Calculated properties

According to r²SCAN, Ga_i point defect near the interface of a-Al$_{2}$O$_{3}$ on a-InGa$_{3}$Zn$_{2}$O$_{8}$ (5.2 Å into the amorphous Al2O3 from interface 2, bonded to 4 O at charge +3, bonded to 1 O at charge +1) (remark: one site in one model; shallow levels aren't counted) has an equilibrium charge state over the entire bandgap of amorphous InGa$_{3}$Zn$_{2}$O$_{8}$ of 3 e.